First-principles data

Mo vacancy near the interface of h-BN on monolayer MoS2, 3.1 Å into the monolayer MoS2 from interface 2, at a site bonded to 6 S, Fermi level at the VBM of monolayer MoS2, against bcc Mo by HSE06+D3(BJ) (remark: one site in one model; not converged with the cell's size; a broken-symmetry spin state; a hybrid's energy for a metal is a doubtful reference; not checked against measurements) => E_f (q = +2) 8.15 eV, E_f (q = 0) 7.93 eV